First-principles data

r2SCAN predicts that Sr₃Al₂Si₂ in Immm, #71 has a calculated band gap Eg of 0.00 eV.

vdW-DF3-opt1 gives a (100) slab of CaMgPt₂Al (roughly 10 Å in thickness, outermost Al sites occupied by Ga) a calculated band gap Eg of 0.00 eV.

r2SCAN predicts that LiTaCoAl in F-43m, #216 has a calculated band gap Eg of 1.09 eV.

PBEsol predicts that a (10-11) slab of Ta₆Al₇ in R-3m, #166 (8.7 Å slab) has a calculated band gap Eg of 0.00 eV.

HSE06 gives a (001) slab of NaNdO₂ in I4₁/amd, #141 (5.3 Å slab) (remark: doubtful) a calculated band gap Eg of 3.02 eV.

HSE06 gives a (111) slab of YbPb₃ in Pm-3m, #221 (8.3 Å slab) a calculated band gap Eg of 0.00 eV. In the lab, bulk YbPb3 (L1_2, Pm-3m) shows a band gap of 0 eV (a metal, no gap).

r2SCAN+D3(BJ) predicts that Pd₂PtNiS₈ in C2/m, #12 (remark: doubtful: the gap is so narrow that the bands may be crossed or inverted) has a calculated band gap Eg of 0.14 eV.

HSE06 predicts that the (100) surface of La2Ni3Si2 in C2/m (9.5 Å film) has a calculated band gap Eg of 0.00 eV.